{"formula": "α-cristobalite SiO2 cut along the (101) plane and hydroxylated to 4.9 Q³ Si–OH groups per nm²", "case": "etch step (*CH2)(*O)2SiF + H(g) → (*CH2)(*O)SiHF + *O• (H• breaking the Si-O back bond, from the Si side; CH2 in place of one of the site's O neighbours), 1.63 nm² cell", "xc": "HSE06-D3(BJ)//r2SCAN+rVV10", "remark": "the saddle may be that of another motion", "computed gap of the thin slab with its surface states (at the transition state) [eV]": 2.97}
{"formula": "Ge(111), with one F on each top Ge atom", "case": "etch step H(g) → H (on the site's neighbour Ge), with the surface's Ge-Ge parted (the first reaction of H• near the Ge-Ge back bond of (*Ge)2GeF2; once the site has reacted with 1 F2), 1.25 nm² cell", "xc": "r2SCAN+rVV10", "remark": "an adsorbed atom starts beneath the surface; its k-points omit Γ, so the gap may be too wide", "computed gap of the thin slab with its surface states (before the step) [eV]": 1.49, "computed gap of the thin slab with its surface states (with the products adsorbed) [eV]": 0.50}
{"formula": "β-Si3N4(0001) with respective NH2 and NH surface densities of 6.0 and 6.0 nm⁻²", "case": "reaction N-H* + [Cu(iPr-amd)]2 → N-Cu2(iPr-amd)* + HiPr-amd (first ligand exchange; iPr-amd = N,N'-diisopropylacetamidinato), 1.50 nm² cell", "xc": "r2SCAN+rVV10", "computed gap of the thin slab with its surface states (before the step) [eV]": 3.70, "computed gap of the thin slab with its surface states (after the step, with any gaseous product gone) [eV]": 2.97}
{"formula": "F/Si(100)-(2×1) with F-Si-Si-F dimers", "case": "etch step F2(g) → 2 F (together on the site's own Sn), with the surface's Si-Sn parted, and Si-F formed, and Sn-F parted (the first reaction of F2 near the Sn-Si dimer bond of (*Si)2(*SiF)SnF; Sn in place of the reacting Si atom), 1.18 nm² cell", "xc": "HSE06-D3(BJ)//r2SCAN+rVV10", "remark": "its k-points omit Γ, so the gap may be too wide", "computed gap of the thin slab with its surface states (before the step) [eV]": 1.84, "highest occupied level of the slab (before the step, relative to vacuum) [eV]": -7.20, "lowest unoccupied level of the slab (before the step, relative to vacuum) [eV]": -5.36, "computed gap of the thin slab with its surface states (with the products adsorbed) [eV]": 2.04}